First-principles data

Formula & Space group & Case & Method & Volume [Å³/atom] \\
\hline
AlGa3Se4 & C2 & - & r²SCAN+D4 & 24 \\
ScZrW4 & F-43m & -1.5% biaxial strain in the (111) plane & r2SCAN & 18 \\